{"compound": "ordered Sn0.5Ge0.5S2", "space_group": "Cmmm, no. 65", "method": "PBE", "volume [Å³/atom]": 22}
{"compound": "LaLu2ScO6", "space_group": "P3m1", "method": "HSEsol", "calculated smallest direct gap [eV]": 5.392}